Calculated properties

GGA-PBEsol run on Li2TaNbO6 in R3, +2.25% biaxial strain in the (10-10) plane, other dimensions held finished: calculated Eg = 4.1 eV
DFT-LDA run on ordered NbSe0.5Te1.5, atomically thin sheet finished: density of states within about 0.2 eV of the Fermi energy = 0.916 states/eV per atom
GGA-PBEsol run on orthorhombic SnGe2O6 in C222, orthorhombic, lattice parameters set to SnSi2O6 values finished: calculated Eg = 2.9 eV
GGA-PBE run on Ge5Si7 in P3m1 finished: volume = 22 Å^3/atom